DFT results

## monoclinic ZrO₂, Si(Zr)–La(Zr) pair, charge 0, spin 1/2, about C1 symmetry, nucleus: Zr with 7 O at 2.06 to 2.28 Å, 2.19 Å from the atom with the most spin
r²SCAN on HSE06 geometries results
remark: a lower, rearranged state exists
CQ(⁹¹Zr): 11.7 MHz
site spin magnetisation (Voronoi-cell integration): -0.003 electrons

## ordered Hf₀.₅Zr₀.₅O₂ (No. 7), Sc(Hf)–La(Zr) pair, polar orthorhombic phase, Hf and Zr in alternate (001) planes, charge -1, spin 1/2, about C1 symmetry, nucleus: Zr with 7 O at 2.03 to 2.28 Å, 2.09 Å from the atom with the most spin
DD-PBE0 on HSE06 geometries results
remark: this charge is never the stable one
CQ(⁹¹Zr): 38.2 MHz
site spin magnetisation (Voronoi-cell integration): -0.015 electrons